bixbyite In2O3, point defect Au_i, in the lowest form on its migration path by r2SCAN (remark: not checked against measurements) => lowest principal value of the force dipole tensor at defect charge q = +1, Fermi level at the top of the valence band (positive when it dilates the crystal) 12.6 eV, elastic dipole tensor, middle principal component, q = +1, EF at VBM, positive if the defect expands the lattice 21.4 eV, highest elastic dipole principal value for the defect with charge +1, Fermi level at the top of the valence band (expansion positive) 25.1 eV
α-quartz SiO2 (P3221), B on Si's site next to a vacancy of O, in its lowest form at each charge by HSE06 (remark: the pair may not be bound; not checked against measurements) => lowest principal value of the force dipole tensor at defect charge q = -1, Fermi level at the top of the valence band (positive when it dilates the crystal) -13.4 eV, elastic dipole tensor, middle principal component, q = -1, EF at VBM, positive if the defect expands the lattice -3.4 eV, highest elastic dipole principal value for the defect with charge -1, Fermi level at the top of the valence band (expansion positive) 0.6 eV
β-Ga2O3 (C2/m), Si_Ga–Va_Ga, in its lowest form at each charge by HSE06 (remark: not checked against measurements) => lowest principal value of the force dipole tensor at defect charge q = -2, Fermi level at the top of the valence band (positive when it dilates the crystal) -21.4 eV, elastic dipole tensor, middle principal component, q = -2, EF at VBM, positive if the defect expands the lattice -0.1 eV, highest elastic dipole principal value for the defect with charge -2, Fermi level at the top of the valence band (expansion positive) 2.9 eV
L12 Al3Sc (Pm-3m), Ru on Sc's site by RPBE (remark: not checked against measurements) => lowest principal elastic dipole moment (positive sign: defect expands the lattice) -4.5 eV, median of the three elastic dipole tensor eigenvalues (positive when the crystal tends to expand) -4.5 eV, largest eigenvalue of the defect force-dipole tensor (positive when the defect expands the lattice) -0.3 eV